DFT results

the gas-phase reaction BH2(OiPr) → BH2 + OiPr was studied in PBE0-D3(BJ), where its B-O bond length to the leaving ligand in the reactant equals 1.337 angstrom, its total Wiberg-Mayer bond order to the leaving ligand equals 1.31, its relaxed force constant of the dissociating bond equals 711 N/m, its atoms-in-molecules (AIM) charge on the leaving ligand in the reactant equals -0.77 e and its bond snapping energy (electronic, unrelaxed fragments) equals 607 kJ/mol.
Within PBE0-D3(BJ), the gas-phase reaction BCl2(OH) → BCl2 + OH is found to have a B-O bond length to the leaving ligand in the reactant of 1.341 angstrom, a total Wiberg-Mayer bond order to the leaving ligand of 1.20, a relaxed force constant of the dissociating bond of 681 N/m, an atoms-in-molecules (AIM) charge on the leaving ligand in the reactant of -0.78 e and a bond snapping energy (electronic, unrelaxed fragments) of 619 kJ/mol.
the gas-phase reaction BCl3(OH2) → BCl3 + H2O was studied in PBE0-D3(BJ), where its B-O bond length to the leaving ligand in the reactant equals 1.656 angstrom, its total Wiberg-Mayer bond order to the leaving ligand equals 0.55, its relaxed force constant of the dissociating bond equals 95 N/m, its atoms-in-molecules (AIM) charge on the leaving ligand in the reactant equals 0.05 e and its bond snapping energy (electronic, unrelaxed fragments) equals 111 kJ/mol.
the gas-phase reaction BMe2(OtBu) → BMe2 + OtBu was studied in PBE0-D3(BJ), where its B-O bond length to the leaving ligand in the reactant equals 1.357 angstrom, its total Wiberg-Mayer bond order to the leaving ligand equals 1.23, its relaxed force constant of the dissociating bond equals 621 N/m, its atoms-in-molecules (AIM) charge on the leaving ligand in the reactant equals -0.78 e and its bond snapping energy (electronic, unrelaxed fragments) equals 572 kJ/mol.